vacuum-separated HfO2 (111) slab containing 2 cation planes and constructed from the non-centrosymmetric orthorhombic structure (space group Pca2_1), polar axis [001], adsorbed species: OH⁻ (positive face) and H⁺ (negative face), 1 each per 45 Å²; HSE06 on r2SCAN+rVV10 geometries (remark: not checked against measurements; sensitive to the arrangement of H; the k-mesh can miss a band edge); IE (positive polar face): 7.80 eV; ionization potential (IP) of the negative polar face: 6.98 eV; electron affinity E_vac − E_C on the side with positive bound polarization charge: 2.24 eV; electron affinity E_vac − E_C on the side with negative bound polarization charge: 1.41 eV; theoretical electronic band gap (counting any surface states): 5.57 eV
CH3CHCHC(CH3)O adsorbate on the Co/Si-terminated CoSi(100) facet; r2SCAN+rVV10//rev-vdW-DF2 (remark: the same calculation in rev-vdW-DF2 missed its lab check; the slab's lower magnetic state isn't used); binding energy to the surface (negative if bound): -2.44 eV; E_f [CH4(g)/H2O(g)/H2(g) reference]: 3.64 eV
elementary step CH3OH* + O* → CH3O* + OH* on Mo(111); rev-vdW-DF2 (remark: this method missed its lab check; a lower minimum lies just before the saddle; the top lies below the separated reactants or products); barrier height from the separately adsorbed reactants: -0.27 eV
a-InGaZnO4, O atom (bonded to 2 Ga and 1 Zn; 2.83 Å from the defect) at an O vacancy holding one H (charge -1; as H on metal; the missing O was bonded to 1 In and 3 Ga; nearest metals Ga at 2.0 Å, Ga at 2.2 Å, Ga at 2.5 Å, In at 2.5 Å and In at 2.9 Å); LAK on r2SCAN geometries (remark: such values missed their lab check; a learned potential made the glass; metals trap two of the electrons, and in HSE06 such forms are almost never as stable as charge +1); NQCC C_Q for ¹⁷O: 4.76 MHz
isolated Ru adatom on Ru(0001) with 0.25 ML of Mo substituted into the surface layer; transition-state theory on r2SCAN+rVV10 (remark: not checked against measurements; the added element's arrangement is assumed); site-to-site jump frequency per path along the easiest direction at 25 °C: 48000 s⁻¹; site-to-site jump frequency per path along the easiest direction at 100 °C: 1.9e+06 s⁻¹; site-to-site jump frequency per path along the easiest direction at 250 °C: 1.2e+08 s⁻¹; site-to-site jump frequency per path along the easiest direction at 400 °C: 1.2e+09 s⁻¹
a single Ta adatom on Si(111), with one CH3 on each top Si atom, unreacted with the surface; HSE06+D3(BJ)//r2SCAN+rVV10 (remark: the same calculation in r2SCAN+rVV10 missed its lab check; may include a change of the surface itself; rests on an intact structure that is metastable against reacting with the surface; a lower structure may have been missed); E_b = E_slab + E_atom − E_slab+atom: 0.42 eV
amorphous SiO2 with 4.1 OH per nm², reaction [C4H10O2Si]H* + Ru(EtCp)2 → [C4H10O2Si]Ru(EtCp)* + EtCpH (Ru(EtCp)2 = bis(ethylcyclopentadienyl)ruthenium) at a full inhibitor layer of butyltrihydroxysilane (bound by Si(nBu)(OH)3 + H* → SiC4H11O2* + H2O; 2.8 per nm²), 1.45 nm² cell; r2SCAN+rVV10 (remark: one patch of a glass that a learned potential made; the slab has a lower form); d(H–C) of the reacting pair at the TS: 1.36 Å; d(Ru–O) of the reacting pair at the TS: 2.22 Å; d(O–H) of the reacting pair at the TS: 1.23 Å; minimum reacting Ru-C separation at the transition state among 5: 2.27 Å; reacting ruthenium–carbon distance at the transition state, longest of 5: 3.03 Å
amorphous TiO2 with 4.1 OH/nm², H2 adsorbed on a full inhibitor layer of (dimethylamino)trimethylsilane (bound by SiMe3(NMe2) + H* → SiC3H9* + C2H7N; 3.4 per nm²), 1.46 nm² surface unit cell; ωB97M-V//r2SCAN+rVV10 (remark: r2SCAN+rVV10 missed its lab check on layers' densities and losses; one patch of a glass that a learned potential made); molecular adsorption energy (negative if bound): -0.13 eV
gas-phase dissociation Si(OMe)2(OEt)⁺ → Si(OMe)2⁺ + OEt; ωB97M-V//ωB97X-D3(BJ) (remark: not checked against measurements; a structure keeps a stray imaginary mode); 0 K dissociation energy: 5.32 eV
the reaction RuH* + H* → Ru* + H2* on Ru/Si-terminated CsCl-type RuSi(110); rev-vdW-DF2 (remark: a lower path, on which other bonds change too, may exist); ruthenium-hydrogen distance in the activated complex (bond being broken): 2.77 Å; forming H–H bond length in the transition state: 0.89 Å; magnitude of the imaginary vibrational wavenumber at the saddle point, slab kept rigid: 66 1/cm; net QTAIM charge on the adsorbate in the transition state: -0.45 e; ZPE correction to the forward barrier: 0.03 eV
Sc-alloyed AlN in the layered hexagonal phase (layers held flat, 50% Sc on cation sites, ordered in full columns along c), σ = 0, Al24Sc24N48 supercell; DFT-LDA (remark: the same calculation in HSE06 missed its lab check); theoretical electronic band gap (counting any defect levels): 0.83 eV
the gas-phase dissociative electron attachment e⁻ + Ga(CH2tBu)Cl2 → GaCl2 + CH2tBu⁻; r2SCAN-D4//ωB97X-D3(BJ) (remark: not checked against measurements); thermodynamic threshold energy at 0 K: 2.94 eV
SiBrCH3* decomposition to CH3* and SiBr* over the Si-terminated (210) facet of TiSi (lattice parameters ordered b < c < a); harmonic transition-state theory on RPBE//rev-vdW-DF2; log10 of the forward rate constant in s⁻¹ at 200 °C: -1.6; log10 of the forward rate constant in s⁻¹ at 300 °C: 1.0; log10 of the forward rate constant in s⁻¹ at 400 °C: 2.8; 300 °C reverse rate constant per site at unit coverages, log10(k/s⁻¹): 9.6
a Si dangling bond (backed by three N) near the interface of SiO2 on Si3N4 (model 2), 2.4 Å into the amorphous Si3N4 from interface 2; r2SCAN meta-GGA (remark: one site in one model; the same calculation in HSE06 missed its lab check); thermodynamic charge-state transition energy (0/-1) measured from the valence band top of amorphous Si3N4: 1.97 eV
isolated neutral Hg–Bi atom pair, state: lowest found, energy reference: free atoms; scalar-relativistic Hartree-Fock (remark: not checked against measurements; lacks spin-orbit coupling, which matters here); interaction energy ΔE_int at 1.2 Å: 184.6 eV; interaction energy ΔE_int at 1.3 Å: 121.7 eV; interaction energy ΔE_int at 1.4 Å: 80.37 eV; interaction energy ΔE_int at 1.5 Å: 53.39 eV; interaction energy ΔE_int at 1.6 Å: 35.76 eV; interaction energy ΔE_int at 1.8 Å: 16.48 eV
D019 SnMg3, structure optimized with r2SCAN; LAK; Sharvin conductance per unit area through the (0001) plane: 0.752 ×10¹⁵ S/m²; Sharvin conductance per unit area through the (10-10) plane: 0.629 ×10¹⁵ S/m²; Sharvin conductance per unit area through the (11-20) plane: 0.636 ×10¹⁵ S/m²; Sharvin conductance per unit area through the (10-11) plane: 0.703 ×10¹⁵ S/m²
elementary step CH2* + O* → CH* + OH* on Ir(211); harmonic transition-state theory on rev-vdW-DF2 (remark: this method missed its lab check on barriers); log10 of the forward reaction rate per site in s⁻¹ at unit coverages and 200 °C: -3.1; log10 of the forward reaction rate per site in s⁻¹ at unit coverages and 300 °C: -0.4; log10 of the forward reaction rate per site in s⁻¹ at unit coverages and 400 °C: 1.6; 300 °C reverse rate constant per site at unit coverages, log10(k/s⁻¹): -1.0
zinc blende gallium monophosphide (space group No. 216), La_Ga, charge q = 0, n_def = 1×10²⁰ cm⁻³; PBEsol (partly with r2SCAN force constants) + T-matrix and Boltzmann transport (remark: the same calculation in r2SCAN missed its lab check; from a small supercell, whose images affect the defect strongly; rough, as an atom is too loosely held to be harmonic); lattice contribution to the thermal conductivity at 200 K: 32.7 W m⁻¹ K⁻¹; lattice contribution to the thermal conductivity at 400 K: 21.3 W m⁻¹ K⁻¹; lattice contribution to the thermal conductivity at 600 K: 16.2 W m⁻¹ K⁻¹
formation of the CoO⁺/Br⁻ ion pair in electron collisions with free CoOBr molecules; r2SCAN-D4//ωB97X-D3(BJ) (remark: not checked against measurements); thermodynamic threshold energy at 0 K: 9.02 eV